We ran r²SCAN+rVV10 on triclinic SnRu6Mo12Se24 (#1) and found that its density ρ is 6.89 g/cm3, its decomposition energy (negative if stable) is 46 meV per atom, its atomisation energy per atom is 4.80 eV/atom and its DOS(E_F) is 0.26 per eV per atom. We ran r²SCAN on the H interstitial (H_i) in hexagonal La2NdAl6 (#191) (remark: 4f moments left out) and found that its binding energy (BE) of one additional H atom is 0.45 eV, its change in cell volume induced by one extra hydrogen atom is -28.3 Å3 and its total magnetic moment of the cell with one extra H atom relative to the pristine cell is 0.00 μB. We ran r²SCAN+rVV10 on 1T-PtSe2 (#164) and found that its net magnetization is 0.00 μB/atom. We ran VASP (PBEsol with hybrid band edges) on GaAs (dopant: Zn, doping density: 10^19.15/cm³, growth: 950 °C at anion share 0.5) (remark: in holes, at the solubility limit) and found that its log₁₀ of the upper limit on doping in cm⁻³ is 20.10. We ran r²SCAN+rVV10 on tetragonal LaSnTe3 (001) (#129) and found that its γ_surf is 0.27 J m-2. When tetragonal RhVO4 (#109) is calculated with r²SCAN, the net magnetization is 0.00 μB/atom. When (Be, N)-codoped BP (10^19 and 10^15.37 cm⁻³, respectively) grown at 1100 °C with anion share 0.5 under a hydrogen partial pressure of 10^−1 bar and post-annealed at 600 °C is calculated with VASP (PBEsol with hybrid band edges), the log10 of the hole concentration in cm⁻³ is 18.76, the acceptor level E_A is 0.0792 eV and the solute supersaturation Δμ is 0.470 eV. When monoclinic TlInCl6 (#5) is calculated with HSE06, the theoretical minimum direct energy gap is 3.70 eV. We ran PBE on cubic Pt3Al (#221) and found that its density ρ is 16.89 g/cm3, its decomposition energy (negative if stable) is 16 meV per atom, its atomisation energy per atom is 5.69 eV/atom and its DOS(E_F) is 0.75 per eV per atom. When Pt3Al (phase not stated) is measured, the density is 17.453 g/cm³ (X-ray). When trigonal Na2ThP2 (#164) is calculated with r²SCAN+rVV10, the formation energy from the elements is -1.03 eV/atom. We ran r²SCAN on hexagonal CaTe (#194) and found that its formation energy from the elements is -1.89 eV/atom. In experiments on CaTe (B1, Fm-3m), the formation enthalpy is -263.6 kJ/mol (298.15 K). When the +1.5% strained Rh3Ag/Rh(111) surface is calculated with RPBE with the computational hydrogen electrode, the overpotential for the oxygen reduction reaction is 1.27 V. We ran r²SCAN on orthorhombic MnAlSi (#43) and found that its net magnetization is 0.00 μB/atom. We ran r²SCAN+rVV10 on monoclinic Li3TaO4 (#13) and found that its density ρ is 6.00 g/cm3, its decomposition energy (negative if stable) is -27 meV per atom and its atomisation energy per atom is 5.82 eV/atom. When CuScO2, doped with 10^20.2 cm⁻³ Mg, grown at 1100 °C with anion share 0.53 and copper share 1 and 10^−2 bar of hydrogen, annealed at 775 °C is calculated with our DFT code (r²SCAN) (remark: hydrogen from H2 or its compound with the anion, whichever gives it the lower chemical potential), the acceptor level E_A is 0.256 eV. When Rh3Pb2S2 (R-3m) is calculated with PBE, the volume is 19.6 A^3/atom. We ran r²SCAN on Hf2TiSeS5 (R-3m) and found that its volume is 23.1 A^3/atom. When orthorhombic NaLiB4O7 (#43) (element: Na) is calculated with r²SCAN, the binding energy of the most weakly bound Na atom is 5.25 eV, the deintercalation potential of the least strongly bound Na atom is 5.25 V, the volume occupied by the most loosely bound sodium atom is -8.6 Å3, the change in total magnetic moment of the cell on removing one Na atom is 1 μB and the potential at which sodium deinsertion begins is 5.25 V. When tetragonal BaCa2Ti2H14 (#139) is calculated with r²SCAN, the volume is 9.7 A^3/atom. We ran r²SCAN on hexagonal InGa3N4 (#186) and found that its formation energy from the elements is -0.49 eV/atom. We ran r²SCAN on triclinic K5Na(IO3)6 (#1) and found that its theoretical E_gap is 3.53 eV. When tetragonal BaIr2Sn2 (#139) is calculated with PBE, the density ρ is 10.34 g/cm3, the decomposition energy (negative if stable) is 45 meV per atom, the atomisation energy per atom is 4.96 eV/atom and the DOS(E_F) is 0.32 per eV per atom. We ran DD-r²SCANH with spin-orbit coupling on monoclinic GaAlO3 (#12) and found that its offset of the lowest direct gap above the band gap computed with DD-r²SCANH is 0.05 eV. We ran r²SCAN+rVV10 on γ-ZrH (102) and found that its WF is 3.26 eV. We ran r²SCAN on Pt5Sn (P63/mcm) and found that its volume is 16.0 A^3/atom. When CdTe (dopant: As, doping density: 10^17.4/cm³, growth: 420 °C at anion share 0.2) is calculated with HSE (33% exact exchange) with PBEsol spin-orbit shift, the acceptor level E_A is 0.0821 eV. We ran r²SCAN on monoclinic Ta6AsSe3 (#11) and found that its density ρ is 12.53 g/cm3, its atomisation energy per atom is 6.29 eV/atom and its DOS(E_F) is 0.49 per eV per atom. We ran our DFT code (PBEsol) on ZrO2: monoclinic ZrO2 with 1 Cl, 1 Nb and 1 O added, and 1 Zr removed, structure bc0485 and found that its energy difference ΔE with respect to the starting configuration is -0.21 eV. We ran our DFT code (PBE) on Pt/Os(0001) at −1% strain, 150 °C and found that its d-band center is -2.82 eV, its lowest exchange energy E_ex with the second layer is 0.80 eV, its E_ads,CO is -1.42 eV, its ν(M–CO) of atop CO is 481 cm-1 and its atop CO C-O stretch is 2072 cm-1. When a Sc atom occupying a Mg lattice site (ScMg) in cubic Mg2OsH6 (#225) is calculated with HSE06, the HSE06 acceptor ionisation energy of the defect, measured from the top of the valence band is 4.64 eV. We ran r²SCAN, against HSE06's band edges on the H interstitial (H_i) in cubic CuCl (#205) and found that its deepest defect transition level, from the nearer of the VBM and CBM is 0.49 eV, its donor transition level below the conduction band minimum is 1.79 eV and its interstitial hydrogen acceptor energy E_A − E_V is 1.69 eV. When Tl in Ag at 265 °C is calculated with our DFT code (LDA), the impurity relaxation volume is 7.00 Å3, the ν_0 is 1.51 THz, the solute tracer diffusion activation energy is 1.75 eV and the log₁₀[D_solute/(cm² s⁻¹)] is -18.39.